Calculated properties

DFT (PBEsol) predicts that a vanadium atom occupying a Si lattice site in D88 pentatitanium trisilicide (1 of 12 replaced) has a density of states within about 0.4 eV of the Fermi energy of 0.797 states/eV per atom.